{"compound": "amorphous InGaZnO4 generated with a cooling rate of 3 K/ps", "system": "O atom (neighbours Zn at 1.84 Å (which has 4 O), Zn at 1.91 Å (4 O), In at 2.03 Å (5 O); 2.3 Å from the defect) at an O vacancy holding one H (charge -1; as H on metal; the missing O was bonded to 2 In and 1 Zn; nearest metals In at 1.8 Å, In at 1.8 Å, Zn at 2.0 Å, Ga at 3.0 Å and Ga at 3.4 Å)", "method": "HSE06 ΔSCF on r2SCAN geometries", "remark": "not checked against measurements; a learned potential made the glass; metals trap two of the electrons, and in HSE06 such forms are almost never as stable as charge +1; without the cell's charged background, about 0.2 eV higher per unit of positive charge", "core-level O 1s binding-energy shift (relative to its element's mean in the defect-free film) [eV]": -0.96}